cubic TaKO3 (Pm-3m), cubic perovskite structure, in shear on (001) along [110], other stresses relaxed by r²SCAN → normal strain εn across the shear plane at γ = 1.4% 0.0 %, normal strain εn across the shear plane at γ = 3.5% 0.0 %
orthorhombic Ni2Si (Pnma), Co2Si-type structure, axes b < a < c, in shear on (101) along [010], other stresses relaxed by r²SCAN → normal strain εn across the shear plane at γ = 19.2% 2.1 %, normal strain εn across the shear plane at γ = 21% 2.0 %